Within r²SCAN + T-matrix and Boltzmann transport, a P atom occupying a Si lattice site in beta-carborundum (+1 charge state, excluding phonon scattering by free carriers) (remark: this method missed its lab check on dopants that give free carriers; the defect's scattering is probably a little low) is found to have a defect concentration giving Δκ_L/κ_L,0 = −10% at room temperature of 2.6e+20 cm^-3. W on B's site in BN [F-43m] (neutral, 1 unpaired electron) was studied in PBEsol (partly with r²SCAN force constants) + T-matrix and Boltzmann transport (remark: the same calculation in r2SCAN missed its lab check; leaves out scattering by the defect's spin or reorientation; from a small supercell, whose images affect the defect strongly; the force constants are rough; sensitive to a small gap between the defect's levels), where its defect concentration giving Δκ_L/κ_L,0 = −10% at room temperature equals 2.5e+18 cm^-3 and its defect concentration giving Δκ_L/κ_L,0 = −50% at room temperature equals 3.6e+19 cm^-3.